Calculated properties

Crystal; Case; Method; Remark; Segregation energy from a substitutional site in bulk Cu (negative if bound) (most stable site) [eV]
S solute at the Σ3 (112)[11̄0] STGB in fcc Cu; one solute atom per 0.63 nm²; r2SCAN meta-GGA; this method missed its lab check; -0.50